Simulation summary

Q: What does G0W0 from r2SCAN + r2SCAN relaxation energies give for Hf at the Mg position in MgAl$_{2}$O$_{4}$ spinel (Fd$\bar{3}$m) (remark: spin-orbit coupling matters here, and is left out; less sure for a partly filled d or f shell; the host's gap may be too narrow; not converged with the cell's size; not checked against measurements)?
A: The (2+/1+) level relative to the valence band maximum is 6.76 eV.